DFT results

- Ag4Si (space group P-421c): PET-OMat-S (machine-learned potential) bulk modulus K 70 GPa
- intermetallic W3Ta2MoAl2 (space group No. 6): EAM (force field) bulk modulus K 234 GPa
- Ni2Pt2WMoMn2 (space group No. 69): PET-OMat-S (machine-learned potential) bulk modulus K 189 GPa
- La4H3FCl8 (space group Imm2): SevenNet-0+D3(BJ) (machine-learned potential) (remark: doubtful: it relaxed to a cell whose proportions differ from the given one's by over 8%) bulk modulus K 45 GPa
- CuMnTe2 (space group P-4m2): MACE-MPA-0 (machine-learned potential) bulk modulus K 46 GPa
- Zn4SiGe3As8 (space group No. 5): SevenNet-l3i5 (machine-learned potential) bulk modulus K 58 GPa
- intermetallic Ca2Zn4AlSn3 (space group No. 21): PBEsol (remark: doubtful: it relaxed to a cell whose proportions differ from the given one's by over 8%) bulk modulus K 59 GPa
- Bi3GaAl2Cs3H3 (space group No. 146): PBEsol bulk modulus K 24 GPa
- Ba2Au3Ge (space group Pmm2): HSE06 bulk modulus K 45 GPa
- PdNiCo2Rh4Sc8 (space group No. 10): PET-OMat-S (machine-learned potential) bulk modulus K 120 GPa
- Co10MoCrW2Ti2 (space group No. 44): SevenNet-l3i5 (machine-learned potential) bulk modulus K 223 GPa
- Au4GeO4 (space group No. 86): PBEsol bulk modulus K 83 GPa
- intermetallic WPd5Pt3 (space group No. 44): PET-OMAD-S (machine-learned potential) bulk modulus K 233 GPa
- ReSeTe (space group P-1): rVV10 bulk modulus K 48 GPa
- Sr3NaSb2H (space group No. 71): PBEsol bulk modulus K 35 GPa
- SnHgCu2Se2Te2 (space group No. 5): PBEsol bulk modulus K 56 GPa
- Ca2H3Cl (space group No. 164): r²SCAN bulk modulus K 48 GPa
- lithium uranium iron phosphide (LiUFe4P4) (space group No. 65): r²SCAN bulk modulus K 176 GPa
- AlGaSSe2 (space group Cc): PET-MAD-S 1.6 (machine-learned potential) bulk modulus K 33 GPa
- Co3NiAg2Al15 (space group Cm): MACE-MPA-0 (machine-learned potential) bulk modulus K 99 GPa
- GaSBr (space group Pmn21): rVV10 bulk modulus K 23 GPa
- intermetallic TiCuNi4 (space group No. 160): r²SCAN bulk modulus K 202 GPa
- yttrium gallium germanide (Y3Ga2Ge2) (space group No. 12): PET-OMat-S (machine-learned potential) bulk modulus K 72 GPa
- In7AlP2Sb6 (space group No. 6): PET-OMat-S (machine-learned potential) bulk modulus K 41 GPa
- intermetallic MgSc2Ir (space group No. 123): PET-OMAD-S (machine-learned potential) (remark: doubtful: it relaxed to a cell whose proportions differ from the given one's by over 8%) bulk modulus K 63 GPa
- strontium iridium germanide (Sr2IrGe) (space group No. 160): PBEsol bulk modulus K 29 GPa
- In4AlGaAs2Sb4 (space group C222): PET-OMAD-S (machine-learned potential) bulk modulus K 58 GPa
- TaNbW2 (space group F-43m): SevenNet-l3i5 (machine-learned potential) bulk modulus K 243 GPa
- intermetallic HfAuZn4 (space group No. 191): PET-MAD-S 1.6 (machine-learned potential) bulk modulus K 113 GPa
- titanium gold carbide (Ti2Au2C) (space group No. 166): PBEsol bulk modulus K 169 GPa
- magnesium cadmium zinc telluride (MgCdZn3Te5) (space group No. 44): PBEsol bulk modulus K 45 GPa
- Zn2CuAl2Te6 (space group P1): PET-OMat-S (machine-learned potential) bulk modulus K 31 GPa